Simulation summary

formula  symmetry  method  theoretical density [g/cm3]  avg. NN distance rNN [Å]  lattice parameter along the a axis [Å]  mean Au-site bond distance (CN = 6) [Å]
AuS2  Pa-3, No. 205  r2SCAN meta-GGA  7.361  2.213  6.176  2.640